C54 TiGe2 (space group Fddd, #70), dilute solid solution of tantalum by r2SCAN (remark: it replaces Ti; with a chemical potential of -1.33 eV for the replaced atom) => heat of solution with respect to the pure elemental solute -0.80 eV
fluorite-type NiSi2, dilute solid solution of selenium by r2SCAN (remark: it replaces Si; with a chemical potential of -0.1 eV for the replaced atom) => heat of solution with respect to the pure elemental solute 1.56 eV
famatinite-type Cu3SbSe4, dilute solid solution of manganese by r2SCAN (remark: it replaces Sb; with a chemical potential of -0.5 eV for the replaced atom) => heat of solution with respect to the pure elemental solute -1.67 eV
hexagonal Cu3Sn (space group P6_3/mmc, #194), dilute solid solution of iridium by r2SCAN (remark: it replaces Cu; with a chemical potential of 0.0 eV for the replaced atom) => heat of solution with respect to the pure elemental solute -0.09 eV
tetragonal ErCu4Al8 (space group I4/mmm, #139), dilute solid solution of ruthenium by r2SCAN (remark: it replaces Cu; with a chemical potential of -0.63 eV for the replaced atom) => heat of solution with respect to the pure elemental solute -2.47 eV
tetragonal TiTaN2 (space group P4/mmm, #123), dilute solid solution of cobalt by r2SCAN (remark: it replaces Ta; with a chemical potential of -1.56 eV for the replaced atom) => heat of solution with respect to the pure elemental solute -0.24 eV
cubic Mn2CoAl (space group F-43m, #216), dilute solid solution of sulfur by r2SCAN (remark: it replaces Al; with a chemical potential of -0.56 eV for the replaced atom) => heat of solution with respect to the pure elemental solute 0.90 eV
anti-rutile Ti2N, dilute solid solution of molybdenum by r2SCAN (remark: it replaces Ti; with a chemical potential of -0.37 eV for the replaced atom) => heat of solution with respect to the pure elemental solute 0.98 eV
hexagonal Zr2Fe3Si (space group P6_3/mmc, #194), dilute solid solution of selenium by r2SCAN (remark: it replaces Si; with a chemical potential of -1.6 eV for the replaced atom) => heat of solution with respect to the pure elemental solute -0.91 eV
Hf3Al3N (space group Fd-3m), dilute Ba solute by r2SCAN (remark: it replaces Hf; with a chemical potential of -0.44 eV for the replaced atom) => heat of solution with respect to the pure elemental solute 4.43 eV
tetragonal Hf2Si (space group I4/mcm, #140), dilute B_Si by r2SCAN (remark: with a chemical potential of -2.37 eV for the replaced atom) => heat of solution with respect to the pure elemental solute -0.79 eV
theta-CuAl2 (space group I4/mcm, #140), dilute solid solution of scandium by r2SCAN (remark: it replaces Al; with a chemical potential of 0.0 eV for the replaced atom) => heat of solution with respect to the pure elemental solute -0.95 eV
WC-type TaN, dilute Y_Ta by r2SCAN (remark: with a chemical potential of -1.59 eV for the replaced atom) => heat of solution with respect to the pure elemental solute 0.19 eV
B2 NiAl (space group Pm-3m, #221), dilute solid solution of tantalum by r2SCAN (remark: it replaces Al; with a chemical potential of -1.14 eV for the replaced atom) => heat of solution with respect to the pure elemental solute 0.13 eV
rock-salt ZrN, dilute solid solution of rhodium by r2SCAN (remark: it replaces Zr; with a chemical potential of -2.72 eV for the replaced atom) => heat of solution with respect to the pure elemental solute 2.00 eV
Fe7Al (space group I4/mmm), dilute Ga solute by r2SCAN (remark: it replaces Al; with a chemical potential of -0.83 eV for the replaced atom) => heat of solution with respect to the pure elemental solute -0.56 eV
hexagonal Hf3Cu4Si2 (space group P-62m, #189), dilute solid solution of niobium by r2SCAN (remark: it replaces Hf; with a chemical potential of -0.9 eV for the replaced atom) => heat of solution with respect to the pure elemental solute -0.14 eV
α-Zr, dilute solid solution of molybdenum by r2SCAN (remark: it replaces Zr) => heat of solution with respect to the pure elemental solute 1.31 eV, dissolution energy at saturation 1.50 eV, volume change -9.7 Å³ per solute atom, μ_solute 0.9 μB, strongest solute–vacancy binding energy among neighboring sites 0.27 eV
Co2Si (space group Pnma), dilute Bi solute by r2SCAN (remark: it replaces Si; with a chemical potential of -0.96 eV for the replaced atom) => heat of solution with respect to the pure elemental solute 3.41 eV
orthorhombic Ti4GeSi7 (space group I2_12_12_1, #24), dilute solid solution of ruthenium by r2SCAN (remark: it replaces Ti; with a chemical potential of -1.54 eV for the replaced atom) => heat of solution with respect to the pure elemental solute -1.04 eV
B1 TiC, dilute solid solution of silicon by r2SCAN (remark: it replaces Ti; with a chemical potential of -1.96 eV for the replaced atom) => heat of solution with respect to the pure elemental solute 2.49 eV
YMgCu4 (space group F-43m), dilute Mn solute by r2SCAN (remark: it replaces Mg; with a chemical potential of -0.33 eV for the replaced atom) => heat of solution with respect to the pure elemental solute 0.10 eV
hexagonal TiFe6Ge6 (space group P6/mmm, #191), dilute B_Ge by r2SCAN (remark: with a chemical potential of 0.0 eV for the replaced atom) => heat of solution with respect to the pure elemental solute 1.09 eV
eta-Mn3N2, dilute solid solution of copper by r2SCAN (remark: it replaces Mn; with a chemical potential of -0.29 eV for the replaced atom) => heat of solution with respect to the pure elemental solute 0.81 eV